UCuGa (10-10) in P6$_3$/mmc, hexagonal, slab thickness = 4.0 Å by HSE06 → calculated band gap 0.0 eV
Nb6CN2, (10-10) film, about 9 Å thick (on the ordered crystal's own axes), with Ti for the outermost Nb by HSE06 → calculated band gap 0.0 eV